Simulation summary

Crystal & System & Functional & Bader charge of Ga (ground state) [e] & Bader charge of Ga (with the core hole, counting its charge) [e] \\
\hline
pristine GaN(10$\bar{1}$0) & surface Ga atom (bonded to 3 N, and to Cl of the adsorbate; level with the adsorbate-free surface's top heavy atom; one of 2 alike) beside intact adsorbed ZrCl4, coverage 1.01 per nm² & r²SCAN on r²SCAN+rVV10 geometries & 1.59 & 1.88 \\